DFT results

Task: estimate the PBEsol result for TiCr3Ge2C2 (space group P3m1).
Answer: theoretical band gap 0.00 eV

Task: estimate the a search for surface states (r²SCAN) result for ZnAl2GeN4 (space group Pmn21) (face: (2 1 0)).
Answer: theoretical part of the gap that surface states fill 1.50 eV, theoretical reach of filled surface states into the gap 0.74 eV and theoretical reach of empty surface states into the gap 0.76 eV